cubic Ra₂SrTeO₆ in Fm3̄m / r2SCAN / 5s orbital population per Te atom (occupied states) 0.7 / Te 5s-band center vs. VBM (occupied states) -8.47 eV / 5p orbital population per Te atom (occupied states) 1.2 / Te 5p-band center vs. VBM (occupied states) -4.51 eV / 2p orbital population per O atom (occupied states) 5.2 / O 2p-band center vs. VBM (occupied states) -1.63 eV